Computed values

Measurements on LaSF (tetragonal, PbFCl type, P4/nmm) find an optical gap of 3.0 eV (diffuse reflectance). LaSF (lanthanum fluorosulfide) in P-6m2 was studied in hybrid DFT (HSE06), where its calculated widest gap near the Fermi level equals 2.556 eV and its calculated gap between filled and empty levels equals 2.556 eV.
Ga6Te4SeS in Cm was studied in MACE-MPA-0+D3(BJ) (machine-learned potential) (remark: without LO-TO splitting), where its top optical phonon equals 268 cm-1.